Calculated properties

Within DFT-r2SCAN, Y6Ru5Zn (Immm) is found to have an imaginary part of the interband dielectric function at 0.5 eV of 77, an imaginary part of the interband dielectric function at 0.75 eV of 46, an imaginary part of the interband dielectric function at 1 eV of 40, an imaginary part of the interband dielectric function at 1.25 eV of 24, an imaginary part of the interband dielectric function at 1.5 eV of 20 and an imaginary part of the interband dielectric function at 2 eV of 12.
Am2Zr7O16 (R-3) was studied in DFT-r2SCAN, where its electron occupation of the 6d subshell per americium atom equals 0.9, its centroid of the occupied Am 6d PDOS (E_VBM = 0) equals -6.21 eV, its electron occupation of the 5f subshell per americium atom equals 6.8, its centroid of the occupied Am 5f PDOS (E_VBM = 0) equals -0.42 eV, its electron occupation of the 4d subshell per zirconium atom equals 1.7 and its centroid of the occupied Zr 4d PDOS (E_VBM = 0) equals -7.08 eV.
Within DFT-r2SCAN, Ca2Zn3Ga4Si (P-4m2) is found to have a N(E_F) of 0.20 per eV per atom.
Within r2SCAN+rVV10, CsNaMg2P2 (P4mm) is found to have an electron band mass of 0.26 m_e.